Crystal	Case	Theory	net Bader charge of the reacting O atom at the saddle point [e]	net Bader charge of the reacting H atom at the saddle point [e]	net Bader charge of the reacting Y atom at the saddle point [e]
hydroxylated α-cristobalite SiO2(101) with 4.9 single silanols per nm²	reaction O-H* + Y(MeCp)3 → O-Y(MeCp)2* + MeCpH (first ligand exchange), slab model with a 1.63 nm² lateral cell	r2SCAN+rVV10	-1.52	0.45	2.03